First-principles data

| crystal | method | remark | result |
|---|---|---|---|
| (N_Se)_2 complex on adjacent sites across the thickness of a free-standing 2H-MoSe₂ single layer | DFT-HSE06 | not checked against measurements | formation enthalpy of the neutral defect with respect to N₂(g) and Se(s) 3.23 eV |
| Ru substitution at W paired with a neighbouring H adatom, free-standing 2D 2H-WS₂ | DFT-HSE06 | a hybrid suits the metal reservoir poorly; not checked against measurements | formation energy when neutral (from hcp Ru, H2 gas and bcc W) 2.96 eV |
| two adjacent substitutional N atoms on Te sites within the same Te layer of suspended single-layer 2H-MoTe₂ | DFT-HSE06 | a lower bound, as the guest's own compounds aren't counted; not checked against measurements | E_form of the neutral defect, Mo-rich, N reference: N₂ gas 1.37 eV; E_form of the neutral defect, Te-rich, N reference: N₂ gas 2.37 eV |
| vanadium on Zr's site in free-standing monolayer ZrNCl (β) | DFT-HSE06 | a hybrid suits the metal reservoir poorly; not checked against measurements | formation energy when neutral (from bcc V and hcp Zr) 2.88 eV |
| Y substitution at Mo paired with a neighbouring H adatom, free-standing 2D 2H-MoS₂ | r2SCAN+rVV10 | the same atoms are lower as another defect; a lower bound, as the guest's own compounds aren't counted; not checked against measurements | formation energy in the neutral charge state (Mo-rich limit, μ_Y from hcp Y, μ_H from H₂ gas) 1.00 eV; formation energy in the neutral charge state (S-rich limit, μ_Y from hcp Y, μ_H from H₂ gas) -1.78 eV |
| Si on Se's site in free-standing monolayer 1T-SnSe2 | DFT-HSE06 | the same atoms are lower as another defect; a lower bound, as the guest's own compounds aren't counted; not checked against measurements | formation energy at q = 0 under tin-rich conditions with diamond-cubic silicon as the Si source 1.83 eV; formation energy at q = 0 under selenium-rich conditions with diamond-cubic silicon as the Si source 2.43 eV |
| Nb on In's site in free-standing monolayer InSe | DFT-HSE06 | not checked against measurements | formation energy in charge state 0, referenced to the bcc Nb and solid In elemental phases 1.50 eV |
| inner-site C_N defect in an isolated MoSi₂N₄ monolayer | DFT-HSE06 | depends on the cell's size; not checked against measurements | formation energy when neutral (from graphite and N2 gas) 3.15 eV |
| Mn on B's site in free-standing monolayer h-BN | rev-vdW-DF2 | depends on the cell's size; a lower bound, as the guest's own compounds aren't counted; not checked against measurements | zero-charge defect formation energy, boron-rich growth conditions, α phase of manganese as reference 5.72 eV; zero-charge defect formation energy, nitrogen-rich growth conditions, α phase of manganese as reference 3.17 eV |
| F on As's site in free-standing monolayer arsenene (buckled honeycomb) | rev-vdW-DF2 | depends on the cell's size; the same atoms are lower as another defect; not checked against measurements | formation enthalpy of the neutral defect with respect to F₂(g) and As(s) -1.37 eV; E_f^0 with μ_As set by the monolayer and the remaining μi by the elemental phases -1.25 eV |
| Pt adatom defect on a suspended 1T-HfSe₂ monolayer | r2SCAN+rVV10 | not checked against measurements | formation energy of the neutral defect relative to bulk fcc Pt 1.38 eV |
| Sb-for-S substitution in a freestanding 1T-phase PtS₂ monolayer | rev-vdW-DF2 | a lower bound, as the guest's own compounds aren't counted; not checked against measurements | neutral-state formation energy at Pt-rich chemical potentials, with solid antimony as the Sb source 0.74 eV; neutral-state formation energy at S-rich chemical potentials, with solid antimony as the Sb source 1.24 eV |